Relaxed structures from a DFT study of these cases:
- C on O's site with added H near the interface of amorphous Al2O3 on amorphous InGa3Zn2O8
- C on O's site near the interface of amorphous Al2O3 on amorphous InGa3Zn2O8

They can include metastable forms and reference structures, such as a clean host or a free molecule. Learned potentials proposed many of the starting structures, and made any amorphous part.

A periodic cell (Al52CGa30In10O157Zn20, charge +3, net moment 1 μB), relaxed in r2SCAN:
270
Lattice="11 0 0 0 11 0 0 0 25.3497" pbc="T T T"
O 7.896 9.374 0.213
Ga 8.358 3.926 0.294
O 0.33 9.914 0.307
In 2.575 3.881 0.407
Zn 7.54 0.305 0.632
O 5.617 7.162 0.634
Zn 3.673 0.649 0.684
Ga 9.619 9.101 0.926
Ga 5.573 5.22 0.95
Ga 3.467 7.318 1.028
O 8.976 5.489 1.129
O 5.887 3.191 1.186
O 3.716 5.443 1.18
In 0.015 6.202 1.24
O 1.55 7.726 1.222
O 9.014 2.832 1.636
O 3.064 2.279 1.66
Zn 10.961 2.897 1.688
O 3.333 10.093 1.747
O 0.421 1.022 1.77
Zn 1.486 9.68 1.922
O 6.282 0.352 2.14
O 9.011 10.559 2.126
O 0.796 4.494 2.323
O 9.883 7.795 2.321
Ga 6.04 2.087 2.61
O 6.033 5.502 2.793
Zn 8.329 6.394 2.759
O 3.98 7.802 2.792
Ga 10.32 0.394 3.118
O 7.275 7.991 3.075
Zn 8.691 3.631 3.32
Ga 2.822 2.009 3.434
Ga 5.657 7.268 3.366
In 7.306 10.012 3.411
Ga 3.896 9.88 3.467
O 0.385 9.838 3.598
O 4.648 2.553 3.853
Zn 4.763 4.581 3.875
O 0.966 6.747 3.908
O 7.246 2.422 3.983
Ga 10.708 8.083 3.954
O 2.889 0.355 4.143
Ga 1.273 4.845 4.065
O 9.971 1.833 4.267
O 8.729 5.226 4.311
Zn 2.816 7.156 4.321
O 5.465 9.799 4.41
O 1.743 2.961 4.544
O 3.118 5.224 4.698
O 8.583 10.665 4.966
O 3.008 8.919 5.051
Zn 1.625 10.317 5.097
Ga 8.294 1.502 5.243
O 5.226 7.223 5.194
Ga 5.488 2.458 5.547
O 5.894 4.273 5.63
O 10.005 7.988 5.626
Zn 10.716 2.901 5.758
O 0.506 4.703 5.808
Ga 4.698 8.867 5.976
In 7.802 4.994 6.198
O 6.661 1.221 6.25
Zn 4.81 5.846 6.412
O 8.769 2.879 6.507
In 2.424 3.868 6.495
Zn 10.68 6.301 6.551
O 4.016 2.434 6.709
In 8.995 9.496 6.661
O 0.556 10.308 6.658
O 4.541 10.448 7.021
O 6.981 9.097 7.211
O 0.895 2.425 7.351
O 9.129 5.779 7.537
O 1.226 7.054 7.472
Ga 6.326 10.805 7.453
Zn 1.571 0.62 7.585
O 6.281 5.985 7.72
Ga 0.792 8.77 7.716
O 3.612 5.087 7.755
O 4.191 8.022 7.789
O 8.623 0.196 8.099
Ga 4.379 1.882 8.412
In 7.911 2.225 8.418
O 10.044 8.874 8.439
Zn 2.813 6.739 8.535
Ga 3.816 9.753 8.655
O 3.048 0.719 8.849
O 6.036 1.152 8.775
In 6.12 7.791 8.83
O 1.997 9.422 8.908
Ga 5.367 4.802 8.958
Ga 0.188 2.664 9.063
O 7.026 3.953 9.17
Zn 8.669 5.089 9.253
O 9.518 3.193 9.553
O 0.091 0.857 9.681
O 4.37 3.258 9.653
O 1.39 3.914 9.679
O 5.409 9.666 9.666
Ga 9.455 10.919 9.771
Ga 9.459 7.907 9.858
O 4.867 6.242 10.059
O 7.716 7.395 10.117
Zn 1.732 10.958 10.243
O 9.973 6.248 10.479
Zn 6.207 0.219 10.57
Ga 2.833 3.221 10.619
O 8.126 0.943 10.662
O 2.138 6.852 10.663
O 9.814 9.461 10.964
In 0.676 5.299 11.182
O 2.854 9.83 11.307
O 2.309 1.659 11.426
Ga 3.8 6.134 11.52
In 9.048 2.592 11.672
Zn 8.15 6.416 11.8
O 2.898 4.536 11.943
Ga 2.14 8.314 11.891
O 5.251 0.906 12.142
O 10.979 3.432 12.124
O 8.24 4.566 12.181
Zn 3.513 0.211 12.462
O 5.503 5.166 12.513
Ga 0.956 1.603 12.729
O 3.562 7.449 12.837
Ga 9.892 9.17 12.801
O 10.181 1.083 12.92
O 8.353 8.027 12.993
O 0.603 8.341 13
C 5.445 4.199 13.211
O 0.54 5.706 13.278
O 1.851 0.115 13.514
O 7.775 2.325 13.545
Ga 6.309 1.221 13.567
Zn 3.448 3.581 13.632
Al 0.237 4.09 13.864
Al 8.007 4.115 13.86
O 1.576 2.836 13.982
Al 0.632 7.097 14.317
Ga 7.208 8.754 14.253
O 6.719 10.511 14.268
O 9.692 9.972 14.445
O 9.627 4.006 14.57
Al 3.779 7.532 14.636
Ga 9.664 0.878 14.712
O 7.501 5.591 14.774
O 4.199 5.779 15.037
O 5.771 7.704 14.982
O 3.392 9.305 15.077
Al 2.051 10.539 15.141
O 2.108 6.897 15.206
O 5.556 1.567 15.28
O 10.253 7.371 15.382
O 3.286 3.5 15.649
Al 5.863 5.819 15.587
O 0.866 4.359 15.779
Al 8.676 6.595 15.816
O 10.733 1.974 15.87
Al 1.59 2.548 15.868
Al 2.6 5.249 15.862
Al 6.56 0.249 16.037
O 8.378 0.464 16.024
O 8.092 8.368 15.976
Al 9.992 9.08 16.035
O 0.716 9.733 16.019
O 2.43 0.997 16.061
Al 4.772 2.791 16.335
Al 10.018 3.73 16.35
O 5.87 4.183 16.498
Al 4.063 9.4 16.73
O 5.729 9.857 16.671
O 8.315 3.062 16.765
O 9.142 5.309 16.915
Al 6.359 8.188 16.912
O 6.838 6.409 17.086
O 4.318 7.721 17.171
Al 7.452 4.515 17.294
Al 8.348 1.495 17.451
O 2.69 5.391 17.606
O 2.942 10.227 17.673
O 6.703 1.058 17.768
O 1.665 2.644 17.794
Al 1.199 9.673 17.762
O 4.327 2.004 17.864
Al 2.728 1.045 18.035
O 10.245 9.191 18.03
O 10.449 3.546 18.171
Al 3.011 7.044 18.206
O 1.511 8.001 18.206
Al 1.379 4.396 18.42
O 0.924 0.272 18.506
O 9.492 0.987 18.612
Al 0.064 1.907 18.596
O 0.286 5.77 18.601
O 6.919 8.467 18.557
Al 9.623 5.108 18.935
Al 5.606 1.66 19.044
O 7.663 4.839 19.025
Al 7.402 6.798 19.013
Al 10.899 7.459 18.991
O 9.144 6.918 19.069
Al 9.61 10.357 19.349
O 4.696 9.251 19.674
O 3.557 6.751 19.832
Al 6.425 9.721 19.769
O 3.024 0.821 19.864
O 6.273 2.892 20.144
O 2.021 4.236 20.114
O 6.073 6.4 20.127
O 8.121 10.14 20.2
O 5.887 0.449 20.294
O 0.546 1.947 20.281
Al 1.227 0.206 20.428
Al 6.279 4.663 20.575
O 2.096 9.586 20.565
O 9.913 4.749 20.653
O 0.28 7.457 20.722
Al 4.94 7.737 20.681
Al 3.716 10.359 20.65
O 10.612 10.384 20.753
Al 3.068 5.453 20.89
Al 1.44 3.003 21.288
O 4.519 4.54 21.362
O 6.438 8.704 21.351
Al 6.786 1.677 21.532
Al 0.167 5.801 21.568
Al 1.807 8.112 21.587
O 3.693 8.208 21.93
Al 7.818 9.64 21.903
O 8.45 2.368 21.97
O 7.351 4.883 22.033
O 1.92 6.221 21.98
Al 9.027 4.217 22.107
O 1.2 0.413 22.243
O 2.808 2.49 22.327
O 0.485 3.962 22.393
O 4.056 10.931 22.398
Al 10.808 10.237 22.566
O 7.08 0.114 22.655
Al 4.293 3.372 22.672
O 9.264 9.093 22.736
O 5.772 2.432 22.811
O 9.902 5.97 22.837
Al 2.65 0.831 23.039
O 0.938 8.841 23.067
O 5.151 6.406 23.264
Al 6.717 5.778 23.43
Al 4.309 7.882 23.521
Al 5.482 10.794 23.473
Al 8.89 1.788 23.597
Al 9.392 7.482 23.55
O 10.164 0.577 23.899
O 9.389 3.611 23.971
O 7.698 7.152 23.985
Al 0.161 3.997 24.089
O 5.526 9.12 24.06
O 4.208 3.511 24.431
O 2.239 0.541 24.695
Al 5.829 2.571 24.743
O 2.995 8 24.67
O 6.759 4.61 24.812
Al 1.17 8.408 24.809
O 5.226 0.841 24.871
O 7.635 1.918 24.851
O 1.029 5.202 24.997
O 10.383 7.718 25.002
Al 6.695 8.2 25.046
O 0.67 2.631 25.102
Al 0.546 0.765 25.253

A periodic cell (Al52CGa30In10O157Zn20, charge +1, net moment 1 μB), relaxed in r2SCAN:
270
Lattice="11 0 0 0 11 0 0 0 25.3497" pbc="T T T"
O 7.898 9.372 0.194
Ga 8.358 3.948 0.297
O 0.326 9.91 0.294
In 2.558 3.878 0.428
Zn 7.582 0.313 0.649
O 5.602 7.165 0.618
Zn 3.66 0.635 0.688
Ga 9.616 9.092 0.922
Ga 5.559 5.218 0.953
Ga 3.463 7.329 1.026
O 8.986 5.503 1.12
O 5.868 3.183 1.179
O 3.704 5.451 1.159
O 1.545 7.73 1.207
In 0.028 6.198 1.254
O 9.01 2.835 1.614
O 3.057 2.263 1.658
Zn 10.955 2.875 1.705
O 3.335 10.059 1.724
O 0.405 1 1.771
Zn 1.478 9.69 1.924
O 6.286 0.344 2.123
O 9.014 10.559 2.104
O 0.828 4.47 2.298
O 9.887 7.795 2.316
Ga 6.043 2.079 2.607
O 6.025 5.5 2.784
Zn 8.333 6.385 2.772
O 3.976 7.786 2.793
O 7.271 7.988 3.031
Ga 10.31 0.372 3.148
Zn 8.718 3.602 3.334
Ga 2.835 1.996 3.441
Ga 5.66 7.266 3.375
In 7.309 10.007 3.411
Ga 3.89 9.84 3.457
O 0.395 9.825 3.602
O 4.657 2.534 3.852
Zn 4.79 4.571 3.909
O 0.978 6.725 3.852
O 7.267 2.406 3.954
Ga 10.723 8.065 3.953
O 2.887 0.325 4.111
Ga 1.29 4.819 4.057
O 9.973 1.857 4.247
O 8.723 5.214 4.304
Zn 2.817 7.136 4.345
O 5.469 9.752 4.382
O 1.752 2.949 4.535
O 3.123 5.213 4.691
O 8.648 10.656 4.917
O 3.025 8.9 5.053
Zn 1.647 10.306 5.122
Ga 8.29 1.486 5.24
O 5.237 7.194 5.196
Ga 5.477 2.428 5.565
O 5.896 4.245 5.631
O 10.001 7.949 5.609
Zn 10.703 2.898 5.78
O 0.505 4.698 5.787
Ga 4.73 8.845 5.989
O 6.646 1.148 6.178
In 7.808 4.977 6.213
Zn 4.814 5.835 6.441
O 8.755 2.856 6.506
In 2.421 3.871 6.522
Zn 10.7 6.288 6.575
In 9.009 9.472 6.648
O 4.006 2.421 6.713
O 0.558 10.271 6.663
O 4.558 10.431 7.009
O 6.975 9.063 7.156
O 0.906 2.427 7.341
O 9.152 5.75 7.542
O 1.266 7.034 7.464
Ga 6.35 10.784 7.463
Zn 1.522 0.601 7.634
O 6.302 5.961 7.719
Ga 0.807 8.742 7.742
O 3.621 5.083 7.775
O 4.209 8.002 7.797
O 8.605 0.161 8.071
Ga 4.377 1.875 8.419
O 10.05 8.841 8.441
In 7.945 2.219 8.458
Zn 2.829 6.724 8.612
Ga 3.83 9.746 8.648
O 6.052 1.163 8.746
O 3.065 0.687 8.844
In 6.143 7.772 8.834
O 2.013 9.393 8.931
Ga 5.407 4.788 8.994
Ga 0.238 2.673 9.072
O 7.069 3.956 9.2
Zn 8.716 5.088 9.281
O 9.567 3.194 9.546
O 0.132 0.824 9.601
O 5.459 9.677 9.621
O 4.402 3.245 9.665
O 1.444 3.916 9.678
Ga 9.48 10.897 9.739
Ga 9.475 7.885 9.886
O 4.913 6.23 10.088
O 7.731 7.358 10.128
Zn 1.763 10.947 10.267
Zn 6.251 0.221 10.55
O 10.011 6.23 10.488
O 8.162 0.966 10.614
Ga 2.876 3.237 10.657
O 2.212 6.845 10.67
O 9.817 9.456 10.96
In 0.746 5.32 11.193
O 2.916 9.831 11.315
O 2.327 1.654 11.412
Ga 3.95 6.072 11.635
In 9.108 2.597 11.661
Zn 8.095 6.357 11.816
Ga 2.205 8.299 11.878
O 2.917 4.543 11.973
O 5.313 0.886 12.133
O 0.014 3.46 12.111
O 8.251 4.497 12.173
Zn 3.552 0.237 12.459
O 5.571 5.23 12.599
Ga 1 1.63 12.745
Ga 9.906 9.174 12.793
O 10.236 1.078 12.854
O 3.6 7.456 12.871
O 8.36 8.004 12.995
O 0.643 8.373 12.995
C 5.661 4.184 13.292
O 0.529 5.728 13.29
O 1.897 0.137 13.513
Ga 6.323 1.206 13.587
Zn 3.675 3.534 13.627
O 7.915 2.165 13.664
Al 7.848 4.08 13.847
Al 0.203 4.106 13.852
O 1.572 2.873 13.992
Ga 7.215 8.741 14.244
Al 0.649 7.126 14.303
O 6.686 10.484 14.302
O 9.635 10.022 14.402
O 9.566 4.045 14.547
Ga 9.511 0.989 14.608
Al 3.775 7.543 14.67
O 7.517 5.645 14.796
O 5.765 7.724 15.017
O 4.194 5.796 15.075
O 3.372 9.32 15.103
Al 2.034 10.556 15.135
O 2.102 6.907 15.221
O 5.562 1.557 15.303
O 10.27 7.426 15.362
Al 5.867 5.827 15.575
O 3.257 3.507 15.689
O 10.672 2 15.831
Al 1.563 2.567 15.84
O 0.827 4.373 15.798
Al 2.591 5.242 15.848
Al 8.729 6.603 15.76
O 8.092 8.357 15.983
Al 9.95 9.146 15.992
O 0.684 9.765 16.01
Al 6.553 0.233 16.058
O 8.372 0.426 16.054
O 2.394 1.008 16.074
Al 4.754 2.798 16.324
Al 9.991 3.742 16.315
O 5.867 4.178 16.481
O 5.706 9.866 16.712
O 8.296 3.077 16.769
Al 4.038 9.418 16.752
O 9.126 5.339 16.92
Al 6.342 8.187 16.9
O 6.767 6.405 17.133
O 4.275 7.739 17.178
Al 7.436 4.54 17.28
Al 8.344 1.504 17.439
O 2.651 5.403 17.601
Al 1.162 9.693 17.749
O 2.911 10.245 17.69
O 6.704 1.062 17.789
O 1.632 2.648 17.796
O 4.315 2.009 17.863
Al 2.7 1.067 18.022
O 10.22 9.212 18.04
O 10.432 3.57 18.164
Al 2.969 7.053 18.19
O 1.478 8.024 18.208
Al 1.333 4.41 18.391
O 0.89 0.281 18.515
O 9.471 1.018 18.628
Al 0.043 1.928 18.594
O 0.26 5.797 18.611
O 6.899 8.479 18.554
Al 9.599 5.125 18.924
Al 5.596 1.671 19.036
O 7.642 4.839 19.024
Al 7.367 6.801 18.988
Al 10.861 7.487 18.986
O 9.111 6.929 19.085
Al 9.594 10.383 19.346
O 4.674 9.263 19.671
O 3.531 6.762 19.815
Al 6.405 9.732 19.755
O 2.992 0.85 19.863
O 6.259 2.894 20.15
O 1.992 4.244 20.097
O 6.053 6.407 20.128
O 8.099 10.166 20.195
O 5.84 0.455 20.295
O 0.517 1.958 20.285
Al 1.208 0.219 20.424
Al 6.273 4.67 20.563
O 9.895 4.755 20.644
O 2.094 9.606 20.577
Al 3.71 10.397 20.632
O 0.259 7.48 20.719
Al 4.916 7.746 20.663
O 10.592 10.394 20.757
Al 3.046 5.458 20.865
Al 1.424 3.014 21.278
O 4.497 4.545 21.349
O 6.42 8.713 21.34
Al 6.764 1.684 21.533
Al 0.144 5.817 21.548
Al 1.797 8.122 21.578
O 3.681 8.188 21.928
Al 7.799 9.647 21.892
O 8.434 2.37 21.97
O 7.339 4.883 22.03
O 1.897 6.223 21.961
Al 9.02 4.222 22.102
O 1.181 0.426 22.244
O 2.792 2.501 22.323
O 0.461 3.963 22.389
O 4.037 10.937 22.392
O 7.054 0.117 22.644
Al 10.794 10.243 22.565
Al 4.276 3.388 22.672
O 9.245 9.099 22.728
O 5.755 2.446 22.809
O 9.883 5.98 22.821
Al 2.634 0.84 23.037
O 0.926 8.847 23.06
O 5.139 6.39 23.267
Al 6.71 5.775 23.43
Al 9.379 7.489 23.546
Al 4.302 7.869 23.516
Al 5.462 10.791 23.468
Al 8.877 1.796 23.598
O 10.146 0.578 23.898
O 9.378 3.616 23.967
O 7.686 7.154 23.978
O 5.517 9.116 24.049
Al 0.155 3.99 24.089
O 4.19 3.514 24.431
O 2.225 0.541 24.691
Al 5.809 2.563 24.745
O 2.987 7.999 24.657
O 7.616 1.907 24.841
O 6.757 4.615 24.816
Al 1.163 8.408 24.802
O 5.192 0.842 24.854
O 1.019 5.199 24.988
O 10.378 7.715 24.99
Al 6.688 8.205 25.044
O 0.655 2.623 25.1
Al 0.533 0.76 25.258

A periodic cell (Al52CGa30In10O157Zn20, charge +1, net moment 1 μB), relaxed in r2SCAN:
270
Lattice="11 0 0 0 11 0 0 0 25.3497" pbc="T T T"
O 7.878 9.384 0.236
Ga 8.35 3.913 0.293
O 0.31 9.928 0.299
In 2.543 3.913 0.436
Zn 7.489 0.314 0.622
Zn 3.649 0.676 0.691
O 5.643 7.204 0.765
Ga 9.603 9.111 0.936
Ga 5.56 5.248 0.97
Ga 3.448 7.354 1.023
O 8.965 5.484 1.141
O 5.837 3.209 1.219
O 3.702 5.482 1.166
In 10.996 6.211 1.231
O 1.528 7.741 1.208
O 3.032 2.299 1.677
O 9.011 2.841 1.656
Zn 10.952 2.902 1.711
O 3.313 10.112 1.747
O 0.395 1.021 1.786
Zn 1.466 9.7 1.92
O 9.006 10.559 2.14
O 6.279 0.362 2.161
O 0.808 4.504 2.318
O 9.88 7.796 2.328
Ga 6.037 2.096 2.632
O 6.021 5.5 2.817
Zn 8.321 6.383 2.782
O 3.948 7.825 2.798
Ga 10.303 0.392 3.15
O 7.289 7.984 3.14
Zn 8.694 3.623 3.348
Ga 5.642 7.283 3.331
In 7.304 10.015 3.423
Ga 2.822 2.015 3.452
Ga 3.875 9.872 3.47
O 0.384 9.839 3.61
O 4.646 2.543 3.88
Zn 4.784 4.578 3.926
O 0.982 6.751 3.906
O 7.253 2.416 3.995
Ga 10.719 8.078 3.961
O 2.875 0.355 4.143
Ga 1.28 4.847 4.072
O 9.967 1.843 4.292
O 8.718 5.218 4.336
Zn 2.832 7.156 4.362
O 5.454 9.794 4.398
O 1.738 2.964 4.553
O 3.115 5.217 4.701
O 8.61 10.662 4.956
O 3.006 8.93 5.07
Zn 1.626 10.328 5.125
O 5.186 7.22 5.171
Ga 8.284 1.494 5.273
Ga 5.474 2.433 5.586
O 10.023 7.973 5.637
O 5.887 4.252 5.659
Zn 10.698 2.912 5.796
O 0.504 4.707 5.81
Ga 4.714 8.876 5.986
O 6.649 1.181 6.241
In 7.793 4.979 6.234
Zn 4.799 5.872 6.43
O 8.757 2.863 6.542
In 2.423 3.865 6.516
Zn 10.702 6.295 6.596
O 4.008 2.423 6.741
In 8.998 9.476 6.656
O 0.552 10.293 6.675
O 4.567 10.455 7.029
O 6.978 9.074 7.179
O 0.901 2.437 7.366
O 9.143 5.758 7.547
O 1.258 7.042 7.506
Ga 6.353 10.792 7.512
Zn 1.517 0.607 7.667
O 6.289 5.984 7.709
Ga 0.81 8.755 7.737
O 3.612 5.088 7.751
O 4.202 8.026 7.784
O 8.598 0.165 8.061
Ga 4.384 1.877 8.449
In 7.923 2.212 8.487
O 10.054 8.896 8.462
Zn 2.841 6.725 8.65
Ga 3.834 9.759 8.657
O 6.048 1.166 8.799
In 6.133 7.788 8.829
O 3.062 0.702 8.866
O 2.014 9.419 8.919
Ga 5.37 4.807 8.971
Ga 0.214 2.675 9.093
O 7.038 3.973 9.175
Zn 8.714 5.081 9.286
O 0.126 0.82 9.587
O 9.542 3.187 9.567
O 5.465 9.691 9.631
O 4.365 3.271 9.671
O 1.413 3.911 9.717
Ga 9.49 10.879 9.717
Ga 9.496 7.913 9.899
O 4.789 6.28 9.989
O 7.743 7.402 10.105
Zn 1.76 10.938 10.286
O 10.034 6.243 10.429
O 8.172 0.946 10.578
Zn 6.246 0.208 10.66
Ga 2.845 3.205 10.676
O 2.145 6.806 10.696
O 9.863 9.478 10.979
In 0.693 5.283 11.248
O 2.881 9.788 11.328
O 2.256 1.633 11.41
Ga 3.956 6.058 11.615
In 9.05 2.546 11.709
Zn 8.177 6.392 11.774
Ga 2.168 8.258 11.909
O 2.908 4.516 11.998
O 5.184 1.006 12.057
O 8.382 4.578 12.138
O 10.986 3.394 12.151
O 5.558 5.243 12.379
Zn 3.53 0.192 12.473
Ga 0.94 1.605 12.756
Ga 9.934 9.192 12.83
O 3.574 7.42 12.852
O 10.156 1.058 12.967
O 8.533 7.916 12.957
O 0.624 8.315 13.039
Ga 5.827 2.254 13.246
O 0.447 5.666 13.34
O 7.686 2.382 13.424
C 5.693 4.364 13.359
O 1.83 0.088 13.487
Zn 3.574 3.689 13.668
Al 8.007 4.159 13.803
O 6.765 10.213 13.772
Al 0.194 4.042 13.938
O 1.539 2.808 14.018
Ga 7.245 8.534 14.123
Al 0.593 7.066 14.361
O 9.755 9.966 14.508
O 9.578 3.798 14.627
Al 3.757 7.496 14.647
O 7.689 5.67 14.736
Ga 9.611 0.859 14.755
O 5.795 7.527 14.882
O 4.112 5.75 15.016
O 3.38 9.291 15.022
O 5.523 1.567 15.058
Al 5.885 5.582 15.105
Al 2.031 10.51 15.105
O 2.075 6.901 15.236
Al 6.511 0.072 15.253
O 10.282 7.31 15.519
O 3.289 3.48 15.646
O 0.869 4.325 15.807
O 8.131 0.509 15.9
Al 1.606 2.541 15.86
Al 2.57 5.229 15.863
O 8.109 8.348 15.912
O 2.426 0.966 16.031
O 10.706 1.877 15.98
Al 8.659 6.564 15.968
Al 10.024 9.026 16.06
O 0.752 9.709 16.056
Al 4.835 2.785 16.203
O 5.928 4.186 16.339
O 5.79 9.866 16.347
Al 9.881 3.541 16.432
Al 4.135 9.449 16.625
Al 6.373 8.139 16.767
O 9.123 5.149 16.947
O 8.175 2.904 17.02
O 6.991 6.41 17.118
O 4.368 7.771 17.106
Al 7.388 4.489 17.337
Al 8.069 1.251 17.529
O 2.699 5.397 17.606
O 3.04 10.233 17.642
O 4.465 2.018 17.701
O 1.709 2.612 17.778
Al 1.302 9.669 17.765
Al 2.844 1.066 17.929
O 10.277 9.141 18.048
O 10.475 3.483 18.211
Al 3.082 7.055 18.159
O 1.571 8 18.215
O 6.639 0.61 18.312
Al 1.365 4.378 18.382
O 6.929 8.566 18.417
O 9.493 0.83 18.486
Al 0.07 1.819 18.524
O 1.044 0.239 18.573
O 0.27 5.752 18.574
Al 9.6 5.079 18.915
Al 7.396 6.882 18.927
Al 10.919 7.45 18.934
O 9.148 6.911 19.009
O 7.633 4.809 19.074
Al 5.282 1.595 19.253
Al 9.57 10.261 19.349
Al 6.485 10.072 19.373
O 3.522 0.972 19.675
O 4.85 9.353 19.687
O 3.599 6.823 19.802
O 2.031 4.271 20.09
O 6.095 6.458 20.067
O 0.616 1.923 20.238
O 6.131 2.904 20.186
O 8.072 10.071 20.217
Al 1.123 0.175 20.479
Al 6.294 4.706 20.527
O 5.817 0.461 20.608
O 2.242 9.771 20.595
O 9.912 4.782 20.652
O 0.312 7.533 20.666
Al 5.049 7.843 20.672
Al 3.929 10.51 20.686
O 10.572 10.345 20.763
Al 3.076 5.527 20.851
Al 1.435 3.049 21.255
O 4.506 4.63 21.402
Al 0.158 5.872 21.539
Al 1.857 8.19 21.548
Al 6.731 1.74 21.575
O 6.401 8.553 21.648
O 1.907 6.272 21.94
O 3.711 8.205 21.91
Al 7.708 9.621 21.913
O 8.411 2.405 21.961
O 7.323 4.927 22.039
Al 9.005 4.265 22.108
O 1.127 0.441 22.273
O 2.808 2.481 22.272
O 0.492 3.978 22.388
O 4.029 10.957 22.496
Al 10.736 10.229 22.602
Al 4.263 3.418 22.676
O 9.213 9.106 22.74
O 7.136 0.147 22.783
O 9.89 6.019 22.808
O 5.753 2.495 22.871
O 0.93 8.868 23.043
Al 2.6 0.85 23.055
Al 6.682 5.794 23.453
O 5.102 6.401 23.477
Al 4.312 7.924 23.513
Al 5.49 10.816 23.532
Al 8.804 1.757 23.578
Al 9.347 7.503 23.555
O 10.109 0.581 23.916
O 9.364 3.634 23.951
Al 0.139 3.991 24.078
O 7.686 7.132 24.059
O 5.476 9.159 24.171
O 4.136 3.507 24.441
O 2.201 0.575 24.714
O 2.979 8.039 24.66
Al 5.792 2.621 24.774
O 6.73 4.605 24.836
Al 1.156 8.424 24.792
O 5.236 0.874 24.927
O 7.62 1.973 24.892
O 0.996 5.206 24.989
O 10.367 7.736 24.992
O 0.626 2.639 25.114
Al 6.67 8.203 25.083
Al 0.503 0.782 25.266
